Simulation summary

With HSE06, we obtain for a substitutional Mg impurity at the Ge site in pyrite-type GeN2 (25% Mg substitution) (remark: doubtful) a total spin magnetic moment of the cell of 2 Bohr magnetons.